At the HISS level, a Si dangling bond (backed by three Si) near the interface of HfSiO4 on Si(001) (0.6 Å into the Si from interface 1, the upper (001) face of Si against HfSiO4, total charge -1, reaction: Si-H + H in a bond of the channel → bare Si + H2) (remark: one path at one site in one model; the bonds that change differ from those named; an end point may not be fully relaxed; the same calculation in HSE06 missed its lab check) shows a forward reaction barrier of 1.13 eV, an activation energy of the reverse reaction of 1.06 eV and a reaction energy, ΔE of 0.08 eV.
According to BEEF-vdW + harmonic transition-state theory on rescaled rev-vdW-DF2 geometries and vibrations, inward migration of atomic nitrogen at the (110) surface of tungsten (10.5 N/nm² adlayer (6/cell), weakest-bound atom, subsurface ≤ 2.15 Å deep → 2.15–4.3 Å deep, most stable site of each range, rest on the surface) (remark: not checked against measurements) has a log10 of the rate coefficient in 1/s at 200 °C of -8.9, a log10 of the rate coefficient in 1/s at 300 °C of -5.1 and a log10 of the rate coefficient in 1/s at 400 °C of -2.4.
According to PBE0-D3(BJ) on r²SCAN+rVV10 geometries, one NO molecule in porous organosilicate glass (SiCOH) with two methyl groups to three Si (modelled as Si27C18O45H54) (at one cell's lowest site, centred 2.9 Å from the nearest atom of the undisturbed glass, closest contact O to H 2.90 Å) (remark: not checked against measurements; the glass is a bond-switching model; the search can miss sites where the gas takes an electron or reacts) has an incorporation energy relative to the isolated gas species (negative if bound) of -0.20 eV.
At the DFT-HSE06 level, substitutional Mn on the Ga site in beta-gallium(III) oxide (charge -1, spin 5/2, on the Ga site with 6 O at a mean 2.00 Å, about Cs symmetry, nucleus: Ga with 4 O at 1.80 to 1.87 Å, 3.37 Å from the atom with the most spin, mean of 2 alike) shows a nuclear quadrupole coupling constant (NQCC) of gallium-69 of 20.8 MHz, an asymmetry parameter η of 0.18, a spin density integrated over the atom's Voronoi cell of 0.005 electrons, a N_s↑ − N_s↓ in the atom's PAW sphere of 0.002 electrons, a p contribution to the site's PAW-sphere spin magnetisation of 0.002 electrons and a d contribution to the site's PAW-sphere spin magnetisation of 0.001 electrons.
According to r²SCAN + T-matrix and Boltzmann transport, a P interstitial in bixbyite indium(III) oxide (1E20 defects/cc, defect charge +5, free-carrier scattering off) (remark: this method missed its lab check on dopants that give free carriers; the defect's scattering is probably a little low; rough, as an atom is too loosely held to be harmonic) has an average phonon-defect scattering rate at 0.5 THz due to force-constant changes only of 2.0 ns⁻¹, an average phonon-defect scattering rate at 1 THz due to force-constant changes only of 86 ns⁻¹, an average phonon-defect scattering rate at 1.5 THz due to force-constant changes only of 230 ns⁻¹, an average phonon-defect scattering rate at 2 THz due to force-constant changes only of 220 ns⁻¹, an average phonon-defect scattering rate at 3 THz due to force-constant changes only of 240 ns⁻¹ and an average phonon-defect scattering rate at 4 THz due to force-constant changes only of 210 ns⁻¹.
According to DFT-r2SCAN, an O atom (bonded to 3 Ga; 3.51 Å from the defect) at an O vacancy holding one H (charge -1; as H on metal; the missing O was bonded to 3 Ga; nearest metals Ga at 1.7 Å, Ga at 1.8 Å, Ga at 2.2 Å, Zn at 2.9 Å and Ga at 3.1 Å) in amorphous Ga-Zn-O with Ga:Zn = 2:1 (remark: not checked against measurements; a learned potential made the glass; metals trap two of the electrons; without the cell's charged background, about 0.2 eV higher per unit of positive charge; with the core hole its sign may differ) has an O 1s BE shift (initial state only) vs. mean O BE of the defect-free film of 0.46 eV and an initial-state O 1s core-level binding energy shift relative to the same atom in the defect-free structure of -0.36 eV.
According to rev-vdW-DF2, the band of the bend of SiH bonded to three Si (4 modes per cell) at the reacting site after the step PH3(g) → PH2* + H* (at two bonded surface atoms (bare Ge and bare Ge)) on Si(110) surface with all other sites capped by H (cell area 1.3 nm²) (remark: the product may have lower forms) has an intensity-weighted mean harmonic frequency of 608 cm-1.
According to r²SCAN+rVV10, Cl_1 on Al(100) has a nearest-neighbour distance to Al at the preferred adsorption site of 2.38 Å, a vertical distance above the outermost atom of the clean surface, at the minimum-energy site of 1.91 Å and an adatom spin moment magnitude (Hirshfeld) at the preferred adsorption site of 0.00 Bohr magnetons.
At the transition-state theory on PBEsol with r²SCAN+rVV10's prefactor level, Pb_1 on Os(0001) (remark: the same calculation in r2SCAN+rVV10 missed its lab check on barriers; only a scale, as the barrier is under 3 kT) shows a site-to-site jump frequency per path along the easiest direction at 25 °C of 5.9e+10 s⁻¹, a site-to-site jump frequency per path along the easiest direction at 100 °C of 9.8e+10 s⁻¹, a site-to-site jump frequency per path along the easiest direction at 250 °C of 1.7e+11 s⁻¹ and a site-to-site jump frequency per path along the easiest direction at 400 °C of 2.4e+11 s⁻¹.
According to LAK ΔSCF on r²SCAN geometries, a Zn atom (with a share of the trapped electrons; neighbours O at 2.01, 2.02 and 2.03 Å; nearest metal Zn at 2.59 Å; 4.01 Å from the defect) at interstitial H (charge -1; as a hydroxyl; nearest metals Zn at 2.3 Å, Zn at 2.5 Å, Zn at 2.5 Å, Zn at 2.6 Å and Ga at 2.9 Å) in amorphous InGaZnO_x (In/Ga/Zn molar ratio 1/1/4) (remark: not checked against measurements; a learned potential made the glass; it may ionize in a larger cell; metals trap two of the electrons, and in HSE06 such forms are almost never as stable as charge +1; includes a lasting rearrangement of the glass; without the cell's charged background, about 0.2 eV higher per unit of positive charge) has a Zn 2p binding energy relative to the average for zinc in the defect-free film of -0.15 eV.
At the HSE06 on r²SCAN+rVV10 geometries level, ZrO₂ with the monoclinic P21/c structure and dual cation substitution by La (6.25%) and Nb (6.25%) (epitaxially strained to the (001) plane of the polar phase at -2% biaxial strain, in its own lowest-energy orientation, single Zr₂₈La₂Nb₂O₆₄ SQS) (remark: not checked against measurements) shows a highest occupied energy level vs. that of the ferroelectric Pca2_1 film, aligned on the anions of -0.11 eV and an E_CBM − E_CBM(polar Pca21 film), aligned at the anions of -0.08 eV.
According to ωB97X-D3(BJ), the transition state of the gas-phase ligand exchange SiH2I2 + Al(CH3)2Cl → SiHClI2 + AlH(CH3)2 (singlet path) has a r(Si–H) for the bond being broken of 1.60 Å, a Mayer bond order (MBO) of the Si–H bond being broken of 0.56, a r(Al–Cl) for the bond being broken of 2.27 Å, a Mayer bond order (MBO) of the Al–Cl bond being broken of 0.65, a r_Si–Cl (forming bond) of 2.34 Å and a BO_Mayer(Si–Cl) of the forming bond of 0.64.
According to rev-vdW-DF2, the reaction Co(iPr-dad)2* → Co(CH3CH(CH3)NCHCNCH(CH3)CH3)(iPr-dad)* + H* on Co/Si-terminated CoSi(100) precovered with 0.6 iPr-dad per nm² (1.56 nm² cell, iPr-dad: 1,4-diisopropyl-1,4-diazabutadiene) has a stretched C-H bond length in the TS geometry (bond breaking) of 1.59 Å, an absolute value of the transition-state imaginary frequency, frozen slab of 648 cm-1, a net atomic Bader charges summed over the adsorbate in the transition state of -0.47 e and a ZPE correction to the forward barrier of -0.14 eV.
At the harmonic transition-state theory on r²SCAN+rVV10//rev-vdW-DF2 level, SiH₄* → SiH₃* + H* on the Si-terminated TaSi₂(10-12) surface with 7.9 CH₃/nm² preadsorbed (surface cell area 1.53 nm²) (remark: the same calculation in rev-vdW-DF2 missed its lab check on clean surfaces' barriers; the layer has a lower arrangement that the search missed; the surface itself rearranges; the layer rearranges into a higher form than its reference, and a lower one may exist; any barrier to entering the layer is left out) shows a log10 of the reactive uptake coefficient at 300 °C, excluding site blocking by the layer of 0.0.
According to r²SCAN+rVV10, polar orthorhombic Hf₀.₅Zr₀.₅O₂ (Pca2₁) with N on 3.12% of anion sites, charge-compensated by vacancies on 1.56% of O sites (ε = 0% (biaxial), (111) film, Hf₁₆Zr₁₆O₆₁N₂ SQS supercell, uniform P reversal along the tetragonal-mediated path) has an average anion displacement during polarization switching, measured against the cations of 0.536 Å and an average effective charge carried by an anion during switching of -1.97 e.
According to PBEsol on HSE06 geometries, substitutional Ba on the Hf site adjacent to substitutional N on the O site in baddeleyite-type hafnia (charge +2, spin 1/2, on the O site with 3 Hf at a mean 2.08 Å, about C1 symmetry, nucleus: Hf with 7 O at 2.06 to 2.23 Å and 1 N at 2.67 Å, 2.67 Å from the atom with the most spin) has a spin density integrated over the atom's Voronoi cell of 0.020 electrons.
According to DFT-r2SCAN, an In atom (bonded to 5 O; 3.07 Å from the defect) at an O vacancy with one H 2.6 Å away (charge -1; as H on metal; the missing O was bonded to 3 In; the metals nearest to the vacant site are In at 1.7 Å, In at 1.8 Å, In at 2.3 Å, In at 3.1 Å and Ga at 3.4 Å) in amorphous In-Ga-Zn oxide (In:Ga:Zn = 2:1:1) (remark: such values missed their lab check, which had only other elements; a learned potential made the glass; it may ionize in a larger cell; metals trap two of the electrons, and in HSE06 such forms are almost never as stable as charge +1) has a C_Q(¹¹⁵In) of 83 MHz and an electric field gradient asymmetry parameter of 0.34.
At the r²SCAN + one-dimensional multiphonon theory with HSE06 coupling level, substitutional Ag on the Ge site in rutile germania [P4₂/mnm] (spin state with total moment 1 μB for defect charge 0 and 2 μB for defect charge -1) (remark: from an extrapolated curve; other routes probably dominate; depends on where the coupling is taken; such values missed their lab check badly, and real capture can be far faster) shows a hole-capture cross section of the -1 charge state at 300 K, direct multiphonon process of 2.8e-18 cm².
According to r²SCAN+rVV10, the reaction O-SiMe3* + Zr(NMe2)4 → O-Zr(NMe2)3* + SiMe3(NMe2) (inhibitor's displacement; following O-H* + SiMe3(NMe2) → O-SiMe3* + HNMe2; the grafted Si is bonded to one O of the surface) on α-cristobalite SiO₂(101) surface with a single-silanol density of 4.9 nm⁻² (1.63 nm² surface cell) (remark: other bonds change too) has a ΔE_ZPE of the overall reaction, from separated reactants to separated products of 0.02 eV.
According to HSE06 on r²SCAN geometries, a Ga atom (bonded to 5 O; to 4 O without the defect; 3.47 Å from the defect) at interstitial H (charge -1; as a hydroxyl; nearest metals Ga at 2.3 Å, Ga at 2.5 Å, Ga at 2.6 Å, Ga at 2.7 Å and Ga at 2.9 Å) in amorphous In-Ga-O with In:Ga = 1:5 (remark: such values missed their lab check; a learned potential made the glass; metals trap two of the electrons, and in HSE06 such forms are almost never as stable as charge +1; includes a lasting rearrangement of the glass) has a C_Q (e²qQ/h) of ⁷¹Ga of -4.0 MHz.
At the r²SCAN+rVV10 level, the reaction S-S + CH3OH → S-OCH3 + H-S of one molecule with one S-S bond in amorphous GeS2 (at one 2.06 Å bond picked for a low transition state, with the attacked S bonded to 1 S and 1 Ge, and the leaving S to 1 S and 1 Ge at an angle of 100° to the bond, in the product) (remark: a learned potential made the glass; other bonds change too) shows a d(S_attacked–S_leaving) of 3.15 Å, a d(S–O) between the attacked atom and the O from the molecule of 1.68 Å, a separation of the migrating hydrogen from the molecule-derived oxygen of 5.12 Å and a S(leaving)–H(transferred) distance of 1.35 Å.
According to r²SCAN+rVV10, the reaction La-O + H2O → La-OH + H-O of one molecule with one La-O bond in amorphous La2O3 (at one 2.35 Å bond picked as typical, with the attacked La bonded to 6 O, and the leaving O to 4 La at angles of 92°, 100° and 159° to the bond, before the molecule comes) (remark: a learned potential made the glass) has a Bader charge on La at the site of attack of 2.06 e and an atoms-in-molecules (AIM) net charge of the leaving oxygen of -1.38 e.
At the r²SCAN+rVV10 level, non-polar orthorhombic (Pbcn) Hf0.5Zr0.5O2 with Se on 1.56% of the anion sites (cell and ions relaxed to zero stress, single Hf₁₆Zr₁₆O₆₃Se SQS cell) (remark: not checked against measurements) shows a total energy difference with respect to the polar Pca2_1 polymorph of 60.5 meV per formula unit.
According to r²SCAN + T-matrix and Boltzmann transport, substitutional Pb on the Ga site in gallium(III) nitride (1E20 defects/cc, defect charge -1, free-carrier scattering off) (remark: this method missed its lab check on dopants that give free carriers; the defect's scattering is probably a little low) has a lattice thermal conductivity perpendicular to the c axis at 300 K of 75.6 W/mK and a phonon thermal conductivity parallel to the c-axis at T = 300 K of 73.7 W/mK.
At the r²SCAN+rVV10 with HSE06 band edges level, substitutional W on the Pb site in B1 lead(II) selenide (remark: a charge may not be stable; this method missed its lab check on levels) shows a ZPL for capture of a valence-band hole (initial charge state +1) of 0.40 eV, a reorganization energy for hole capture by the q = +1 defect of 0.20 eV, a mean phonon energy E_ph for capture of a hole by the +1 charge state of 16 meV, a lower bound on the Huang–Rhys factor S for hole capture in charge state +1 of 12.5 and a classical energy barrier for hole capture by multiphonon emission at charge +1 of 0.05 eV.
At the r²SCAN+rVV10 level, barium- and tantalum-doped TiO₂ anatase (1 Ba and 2 Ta in place of titanium in 16 formula units) (stress-free P1 structure, lowest-energy arrangement identified, parent anatase axes, a ≤ b) (remark: this method missed its lab check; the cell is polar, so this may be a frozen ferroelectric's response) shows a fraction of the c-axis ionic permittivity due to the soft mode of 0.12.
According to HISS, a near-interface H_i at the GaAs(001)/pseudomorphic In₀.₅Ga₀.₅P interface (distance from interface 1 7.1 Å into GaAs, charge +1 structure bonded to 1 As + 1 Ga, charge -1 structure bonded to 1 Ga) (remark: one site in one model; the same calculation in HSE06 missed its lab check) has an effective correlation energy U for defect charge q = 0 of -0.80 eV.
According to r²SCAN with semicore states, a Zn atom (bonded to 4 O at 1.92 to 2.10 Å) in amorphous In-Zn-O with In:Zn = 2:1 (pristine, quenched model 5) (remark: such values missed their lab check; a learned potential made the glass) has a nuclear quadrupole coupling constant C_Q of ⁶⁷Zn of 22.9 MHz.
At the B2GP-PLYP-D3(BJ)//ωB97X-D3(BJ) level, the gas-phase dissociative ionization e⁻ + Mg(EtCp)(NH2) → Mg(NH2)⁺ + EtCp + 2 e⁻ (remark: not checked against measurements) shows a thermodynamic threshold (T = 0 K) of 10.63 eV.
At the PBEsol on HSE06 geometries level, Be on B's site next to Be on B's site in BN [F-43m] (charge -1, spin 1/2, about C2v symmetry, nucleus: B with 4 N at 1.55 to 1.58 Å, 3.96 Å from the atom with the most spin, mean of 2 alike) shows a ¹¹B Fermi contact term A_iso of -0.91 MHz, a dipolar hyperfine coupling T of ¹¹B (A∥ = a_iso + 2T) of 1.30 MHz, a C_Q(¹¹B) of -0.31 MHz and a spin density integrated over the atom's Voronoi cell of 0.006 electrons.
At the LAK on r²SCAN geometries level, an O atom (bonded to 1 In and 2 Ga; 3.24 Å from the defect) at interstitial H (charge -1; as a hydroxyl; nearest metals Ga at 2.5 Å, In at 2.6 Å, In at 2.7 Å, In at 3.0 Å and In at 3.2 Å) in amorphous InGaZnO_x (In/Ga/Zn molar ratio 2/3/1) (remark: such values missed their lab check; a learned potential made the glass; it may ionize in a larger cell; metals trap two of the electrons, and in HSE06 such forms are almost never as stable as charge +1) shows a ¹⁷O NMR quadrupolar coupling parameter C_Q of 4.63 MHz.
At the r²SCAN ΔSCF on r²SCAN+rVV10 geometries level, an Al atom (in C2H6Al; bonded to 2 C, and to 3 Pd of the surface) of the adsorbed product of the step AlMe3 → AlMe2* + Me* on bare (111)-oriented palladium surface (surface coverage 0.95 nm⁻²) (remark: not checked against measurements; the product may have lower forms) shows a core-level Al 2p3/2 binding-energy shift (relative to Al bonded to 3 C in gaseous AlMe3, after adding the adsorbate-free surface's work function) of -1.49 eV, an initial-state part of the Al 2p3/2 shift (relative to Al bonded to 3 C in gaseous AlMe3, after adding the adsorbate-free surface's work function) of 1.74 eV and a final-state (screening) part of the Al 2p3/2 shift (relative to Al bonded to 3 C in gaseous AlMe3, after adding the adsorbate-free surface's work function) of -3.23 eV.